a-ZrO2 on a-Al2O3, Al atom (bonded to 1 H at 1.64 Å and 4 O at 1.82 to 1.92 Å; bonded to the added H; 2.5 Å into the amorphous Al2O3 from the interface) at interstitial H (charge -1; 3.1 Å into the amorphous Al2O3 from the interface) in a stack / r2SCAN ΔSCF on HSE06 geometries (remark: atoms' shifts narrowly missed their lab check; one small model of the interface; includes a wider rearrangement of the stack; the frozen core made Al's shifts 12% off in test molecules) / core-level Al 2p binding-energy shift (relative to the mean line inside the amorphous Al2O3 without the defect) -0.87 eV
wurtzite aluminum nitride, Zn_Al–Vac_N pair, charge +2, atom: Al with 4 N at 1.82 to 2.22 Å and 1 Al at 2.64 Å, 2.6 Å from the defect / HSE06 ΔSCF on r2SCAN geometries (remark: such values missed their lab check, which had only other elements) / core-level Al 2p binding-energy shift (relative to the perfect crystal) 1.44 eV
B3 aluminum arsenide, H_i–H_i pair, charge 0, atom: Al with 4 As at 2.45 to 2.49 Å, 2.3 Å from the defect / r2SCAN ΔSCF (remark: such values missed their lab check, which had only other elements; one k-point can split like atoms by about 0.3 eV) / core-level Al 2p binding-energy shift (relative to the perfect crystal) 0.04 eV / initial-state part of the Al 2p shift (relative to the perfect crystal) 0.06 eV / final-state (screening) part of the Al 2p shift (relative to the perfect crystal) -0.02 eV
α-Al2O3 in R-3c, Ca on Al's site next to a vacancy of O, charge +1, atom: Al with 5 O at 1.74 to 1.96 Å, 2.1 Å from the defect / PBEsol ΔSCF on r2SCAN geometries (remark: such values missed their lab check, which had only other elements) / core-level Al 2p binding-energy shift (relative to the perfect crystal) 0.76 eV
zinc-blende ZnS, Al_Zn–Na_Zn pair, charge 0, atom: Al with 4 S at 2.22 to 2.29 Å, part of the defect / r2SCAN ΔSCF (remark: such values missed their lab check, which had only other elements) / core-level Al 2p binding-energy shift (relative to Al on Zn's site at charge +1) -0.46 eV / initial-state part of the Al 2p shift (relative to Al on Zn's site at charge +1) -0.48 eV / final-state (screening) part of the Al 2p shift (relative to Al on Zn's site at charge +1) 0.02 eV
a-Al2O3 on a-InGaZnO4, Al atom (bonded to 4 O at 1.76 to 2.19 Å and 1 S at 2.16 Å; bonded to the added S; 3.1 Å into the amorphous Al2O3 from the interface) at an O vacancy with added S (charge 0; 5.3 Å into the amorphous Al2O3 from the interface) in a stack / HSE06 ΔSCF (remark: atoms' shifts narrowly missed their lab check; one small model of the interface; the frozen core made Al's shifts 12% off in test molecules) / core-level Al 2p binding-energy shift (relative to the mean line inside the amorphous Al2O3 without the defect) -0.16 eV
o-Hf0.5Zr0.5O2(100) on a-Al2O3, Al atom (bonded to 5 O at 1.79 to 1.86 Å; 2.4 Å from the defect's centre; 0.8 Å into the amorphous Al2O3 from the interface) at an O vacancy (charge +2; at the interface) in a stack / HSE06 ΔSCF (remark: atoms' shifts narrowly missed their lab check; one small model of the interface; the alloy is an ordered stand-in; the frozen core made Al's shifts 12% off in test molecules) / core-level Al 2p binding-energy shift (relative to the mean line inside the amorphous Al2O3 without the defect) 0.04 eV
a-Al2O3/SnO(001) heterostructure, Al atom (bonded to 4 O at 1.87 to 1.94 Å and 1 Sn at 2.66 Å; 1.3 Å from the defect's centre; 0.6 Å into the amorphous Al2O3 from the interface) at a regular Sn-Al bond with added H (charge +1; 0.3 Å into the SnO from the interface) in a stack / HSE06 ΔSCF on HSE06+D3(BJ) geometries (remark: atoms' shifts narrowly missed their lab check; one small model of the interface; the passivant doesn't stay bonded at the defect; the named bond stays whole, and another breaks; the frozen core made Al's shifts 12% off in test molecules) / core-level Al 2p binding-energy shift (relative to the same atom without the defect) 0.55 eV
4H-silicon carbide, Al_Si–F_i pair, 4H polytype, charge 0, on the Si site with 4 C at 1.88 to 1.89 Å, atom: Al with 1 F at 1.72 Å, 3 C at 1.92 to 1.95 Å and 3 Si at 2.62 to 2.64 Å, part of the defect / r2SCAN ΔSCF (remark: such values missed their lab check, which had only other elements) / core-level Al 2p binding-energy shift (relative to Al on Si's site at charge -1) 1.24 eV / initial-state part of the Al 2p shift (relative to Al on Si's site at charge -1) 1.14 eV / final-state (screening) part of the Al 2p shift (relative to Al on Si's site at charge -1) 0.10 eV
Al2O3/Al0.25Ga0.75N(0001) interface, Al atom (bonded to 3 N at 1.85 to 1.88 Å; 2.0 Å from the defect's centre; 3.4 Å into the Al0.25Ga0.75N from the interface at the Ga face (0001) of Al0.25Ga0.75N) at an N vacancy (charge +1; 4.0 Å into the Al0.25Ga0.75N from the interface at the Ga face (0001) of Al0.25Ga0.75N) in a stack / PBEsol ΔSCF on HSE06 geometries (remark: atoms' shifts narrowly missed their lab check; one small model of the interface; the glass has partly ordered; the frozen core made Al's shifts 12% off in test molecules) / core-level Al 2p binding-energy shift (relative to the same atom without the defect) 0.68 eV / initial-state part of the Al 2p shift (relative to the same atom without the defect) 1.05 eV / final-state (screening) part of the Al 2p shift (relative to the same atom without the defect) -0.37 eV
Al2O3/Si(001), Al atom (bonded to 3 O at 1.73 to 1.84 Å and 1 Al at 2.46 Å; 1.6 Å from the defect's centre; 7.2 Å into the amorphous Al2O3 from the other interface) at an O vacancy (charge 0; 6.7 Å into the amorphous Al2O3 from the interface) in a stack / PBEsol ΔSCF on HSE06 geometries (remark: atoms' shifts narrowly missed their lab check; one small model of the interface; includes a wider rearrangement of the stack; the frozen core made Al's shifts 12% off in test molecules) / core-level Al 2p binding-energy shift (relative to the mean line inside the amorphous Al2O3 without the defect) -1.40 eV / initial-state part of the Al 2p shift (relative to the mean line inside the amorphous Al2O3 without the defect) -0.89 eV / final-state (screening) part of the Al 2p shift (relative to the mean line inside the amorphous Al2O3 without the defect) -0.51 eV
amorphous Al2O3 on amorphous SiO2, Al atom (bonded to 3 O at 1.72 to 1.97 Å and 1 Al at 2.57 Å; 2.6 Å from the defect's centre; 0.7 Å into the amorphous Al2O3 from the interface) at an O vacancy with added H (charge -1; 1.4 Å into the amorphous Al2O3 from the interface) in a stack / PBEsol ΔSCF on HSE06 geometries (remark: atoms' shifts narrowly missed their lab check; one small model of the interface; includes a wider rearrangement of the stack; the frozen core made Al's shifts 12% off in test molecules) / core-level Al 2p binding-energy shift (relative to the mean line inside the amorphous Al2O3 without the defect) -0.97 eV / initial-state part of the Al 2p shift (relative to the mean line inside the amorphous Al2O3 without the defect) -0.61 eV / final-state (screening) part of the Al 2p shift (relative to the mean line inside the amorphous Al2O3 without the defect) -0.36 eV
SiO2/Al0.25Ga0.75N (polar faces), Al atom (bonded to 1 H at 1.73 Å and 4 N at 1.93 to 1.97 Å; bonded to the added H; 4.0 Å into the Al0.25Ga0.75N from the interface at the N face (000-1) of Al0.25Ga0.75N) at interstitial H (charge -1; 4.5 Å into the Al0.25Ga0.75N from the interface at the N face (000-1) of Al0.25Ga0.75N) in a stack / HSE06 ΔSCF (remark: atoms' shifts narrowly missed their lab check; one small model of the interface; the frozen core made Al's shifts 12% off in test molecules) / core-level Al 2p binding-energy shift (relative to the mean line inside the Al0.25Ga0.75N without the defect) -0.69 eV